1. C in Fd-3m, N on C's site next to S on C's site, charge +2, spin 1/2, about C3v symmetry, nucleus: C with 4 C at 1.52 to 1.54 Å, 5.35 Å from the atom with the most spin, mean of 3 alike: HSE smallest-magnitude principal component of the carbon-13 HFC tensor 6.52 MHz, middle principal component of the carbon-13 HFC tensor (ordered by magnitude) 6.65 MHz, largest-magnitude principal component of the carbon-13 HFC tensor 9.53 MHz, core-polarization contribution to the ¹³C isotropic hyperfine coupling constant -0.72 MHz
2. 4H-silicon carbide, fluorine–germanium complex (FC–GeSi), 4H polytype, charge 0, spin 1/2, on the hexagonal site of Si and the quasi-cubic site of C, about C1 symmetry, nucleus: C with 4 Si at 1.83 to 1.89 Å, 1.83 Å from the atom with the most spin: HSE smallest-magnitude principal component of the carbon-13 HFC tensor 22.3 MHz, middle principal component of the carbon-13 HFC tensor (ordered by magnitude) 22.6 MHz, largest-magnitude principal component of the carbon-13 HFC tensor 29.2 MHz, core-polarization contribution to the ¹³C isotropic hyperfine coupling constant -0.10 MHz
3. ordered Hf$_{0.5}$Zr$_{0.5}$O$_2$ in Pc, #7, carbon–silicon complex (CO–SiHf), polar orthorhombic phase, Hf and Zr in alternate (001) planes, charge -1, spin 1/2, on the O site with 2 Hf and 2 Zr at a mean 2.19 Å, about C1 symmetry, nucleus: C with 1 Si at 1.87 Å, 2 Zr at 2.33 to 2.44 Å and 1 Hf at 2.35 Å, part of the defect and with the most spin: HSE (remark: this charge is never the stable one) smallest-magnitude principal component of the carbon-13 HFC tensor -1.46 MHz, middle principal component of the carbon-13 HFC tensor (ordered by magnitude) -4.05 MHz, largest-magnitude principal component of the carbon-13 HFC tensor 178 MHz, core-polarization contribution to the ¹³C isotropic hyperfine coupling constant -70.4 MHz